Calculated properties

## TaTi2SiC4 in P3m1, no. 156, under uniaxial strain of -2.4% in the [0001] direction, other dimensions fixed
DFT (PBEsol) results
average DOS within approximately ±0.2 eV of the Fermi level: 0.269 states/eV per atom
ΔE vs. the undeformed cell: 6.439 meV/atom
stress along the uniaxial loading direction (positive for tension): -6.919 GPa

## Ta3AlC in Cmcm, no. 63
DFT (PBEsol) results
average DOS within approximately ±0.2 eV of the Fermi level: 0.370 states/eV per atom
arithmetic mean of the Voigt and Reuss shear moduli: 103.3 GPa
Hill Young's modulus EH: 267.5 GPa
polycrystalline Poisson's ratio ν (Hill average): 0.295
polycrystalline longitudinal elastic wave velocity vl: 5.179 km s⁻¹
transverse acoustic velocity vT in polycrystalline form: 2.793 km s⁻¹

## Sc2AuIn in P4/mmm, no. 123, at p = 1 GPa
SCAN results
average DOS within approximately ±0.2 eV of the Fermi level: 0.607 states/eV per atom

## Ba2Y2LiAg3 in I4mm, no. 107, under uniaxial strain of -1.5% in the [001] direction, other dimensions fixed
LAK results
average DOS within approximately ±0.2 eV of the Fermi level: 0.860 states/eV per atom

## LaNiRuSi2 in I-4m2, no. 119
r2SCAN meta-GGA results
average DOS within approximately ±0.2 eV of the Fermi level: 0.491 states/eV per atom
Drude ħω_p (rms average over x, y and z): 4.079 eV
intraband plasma energy for polarisation parallel to the basal plane: 3.428 eV
unscreened plasma frequency along c: 5.139 eV
direction-averaged ρλ: 15.43 10⁻¹⁶ Ω m²
ρ0λ within the basal plane: 20.38 10⁻¹⁶ Ω m²

## TiGe in Immm
r2SCAN meta-GGA results
average DOS within approximately ±0.2 eV of the Fermi level: 0.762 states/eV per atom

## HfZrTiSe6 in P3m1, no. 156
DFT (PBEsol) results
average DOS within approximately ±0.2 eV of the Fermi level: 0.168 states/eV per atom

## Co3Al2Ge in Cmmm, no. 65
PBEsol+SOC results
average DOS within approximately ±0.2 eV of the Fermi level: 0.456 states/eV per atom
largest on-site spin moment: 0.485 μB
max. abs. orbital moment on a single atom: 0.018 μB